formula	symmetry	theory	result	experiment
CuNi$_{14}$CoTh$_{16}$N$_{32}$	No. 8	r2SCAN	crystallographic density D$_x$ 10.33 g/cm^3; energy relative to competing phases 39 meV/atom; energy of cohesion 6.09 eV/atom; electronic density of states at the Fermi level N(E$_F$) 0.15 per eV per atom	-
Heusler AgAuZn$_2$	-	r2SCAN	crystallographic density D$_x$ 11.66 g/cm^3; energy relative to competing phases -5 meV/atom; energy of cohesion 2.47 eV/atom; electronic density of states at the Fermi level N(E$_F$) 0.23 per eV per atom	-
LaCo4Ga	Cmmm	r2SCAN	crystallographic density D$_x$ 7.96 g/cm^3; energy relative to competing phases 86 meV/atom; energy of cohesion 4.42 eV/atom; electronic density of states at the Fermi level N(E$_F$) 0.50 per eV per atom	-
cubic BaFeO$_3$	No. 221	r²SCAN+U	crystallographic density D$_x$ 6.44 g/cm^3; energy relative to competing phases 47 meV/atom; electronic density of states at the Fermi level N(E$_F$) 0.17 per eV per atom	BaFeO3 (perovskite type): density 6.303 g/cm³ (X-ray cell volume)
Ta$_5$Mo$_2$As$_2$	No. 139	r²SCAN+rVV10	crystallographic density D$_x$ 13.47 g/cm^3; energy relative to competing phases 54 meV/atom; energy of cohesion 6.94 eV/atom; electronic density of states at the Fermi level N(E$_F$) 0.46 per eV per atom	-
Na$_6$LiAl$_3$Ge$_2$O$_{12}$	No. 7	r2SCAN	crystallographic density D$_x$ 3.10 g/cm^3; energy relative to competing phases 15 meV/atom; energy of cohesion 4.92 eV/atom	-
MgAl$_2$GeP$_4$	No. 82	r2SCAN	crystallographic density D$_x$ 2.68 g/cm^3; energy relative to competing phases 31 meV/atom; energy of cohesion 3.83 eV/atom	-
MgZrCo$_4$	No. 216	r2SCAN	crystallographic density D$_x$ 7.20 g/cm^3; energy relative to competing phases 7 meV/atom; energy of cohesion 4.53 eV/atom; electronic density of states at the Fermi level N(E$_F$) 1.24 per eV per atom	-
Li4CaMo3O12	I-42d	r2SCAN	crystallographic density D$_x$ 3.86 g/cm^3; energy relative to competing phases 68 meV/atom; energy of cohesion 5.35 eV/atom	-
zincblende aluminum monophosphide	No. 216	r2SCAN	crystallographic density D$_x$ 2.34 g/cm^3; energy relative to competing phases -587 meV/atom; energy of cohesion 4.23 eV/atom	density 2.4 g/cm³ (cubic, 300 K), cohesive energy 4.21 eV per atom (zincblende)
CdBe3Se4	I-42m	r²SCAN+rVV10	crystallographic density D$_x$ 4.83 g/cm^3; energy relative to competing phases 51 meV/atom; energy of cohesion 3.81 eV/atom	-
Zr$_{12}$C$_8$S$_5$	No. 160	r2SCAN	crystallographic density D$_x$ 5.83 g/cm^3; energy relative to competing phases 71 meV/atom; energy of cohesion 7.09 eV/atom; electronic density of states at the Fermi level N(E$_F$) 0.30 per eV per atom	-
VO2F	P21/c	r²SCAN+U+rVV10	crystallographic density D$_x$ 3.69 g/cm^3; energy relative to competing phases -1 meV/atom	-
Lu$_7$Ag$_4$Cu$_3$S$_{14}$	No. 143	r2SCAN	crystallographic density D$_x$ 6.43 g/cm^3; energy relative to competing phases 20 meV/atom; energy of cohesion 4.88 eV/atom	-
Ti4Co7Si4	C2/c	r2SCAN	crystallographic density D$_x$ 6.59 g/cm^3; energy relative to competing phases 23 meV/atom; energy of cohesion 5.38 eV/atom; electronic density of states at the Fermi level N(E$_F$) 0.30 per eV per atom	-
CsNb10P5S10	Amm2	r²SCAN+rVV10	crystallographic density D$_x$ 4.35 g/cm^3; energy relative to competing phases 41 meV/atom; energy of cohesion 5.71 eV/atom; electronic density of states at the Fermi level N(E$_F$) 0.45 per eV per atom	-